| Formula | Symmetry | Method | Remark | Mean electronic dielectric constant ε$_∞$ | Direction-averaged n(0) |
|---|---|---|---|---|---|
| YSc$_2$GaN$_4$ | I4/mmm | r2SCAN+D3(BJ) | doubtful | 9.078 | 3.013 |